Computed values

an isolated pair of neutral As and Pb atoms, lowest electronic state found, head-on collision, by centre-of-mass energy
functional: scalar-relativistic PBE0
remark: not checked against measurements
distance of closest approach (at 300 eV): 0.944 Å
distance of closest approach (at 1000 eV): 0.700 Å
distance of closest approach (at 3000 eV): 0.512 Å

two-atom system of uncharged Cl and Sr in free space, lowest electronic state found, head-on collision, by centre-of-mass energy
functional: scalar-relativistic MP2
remark: not checked against measurements
distance of closest approach (at 1 eV): 1.887 Å
distance of closest approach (at 3 eV): 1.811 Å
distance of closest approach (at 10 eV): 1.635 Å
distance of closest approach (at 30 eV): 1.384 Å
distance of closest approach (at 100 eV): 1.067 Å
distance of closest approach (at 300 eV): 0.795 Å

an isolated pair of neutral Cd and Xe atoms, lowest electronic state found, head-on collision, by centre-of-mass energy
functional: scalar-relativistic ωB97M-V
remark: not checked against measurements
distance of closest approach (at 1 eV): 2.709 Å
distance of closest approach (at 3 eV): 2.316 Å
distance of closest approach (at 10 eV): 1.915 Å
distance of closest approach (at 30 eV): 1.584 Å
distance of closest approach (at 100 eV): 1.259 Å
distance of closest approach (at 300 eV): 1.001 Å

two-atom system of uncharged Al and Ge in free space, lowest electronic state found, head-on collision, by centre-of-mass energy
functional: scalar-relativistic MP2
remark: not checked against measurements
distance of closest approach (at 1 eV): 1.793 Å
distance of closest approach (at 3 eV): 1.680 Å
distance of closest approach (at 10 eV): 1.466 Å
distance of closest approach (at 30 eV): 1.198 Å
distance of closest approach (at 100 eV): 0.904 Å
distance of closest approach (at 300 eV): 0.688 Å